According to r²SCAN, Sr2Cu2HfS5 in C2/m, no. 12 has a formation energy from the elements of -1.63 eV per atom.
At the HSE06 level, Li2Ta4O11 in R-3c, no. 167 shows a computed Eg^dir of 5.21 eV, a computed band-gap energy (incl. SOC) of 4.91 eV, a ρ_calc of 7.46 g cm⁻³ and a decomposition energy (negative if stable) of 23 meV per atom.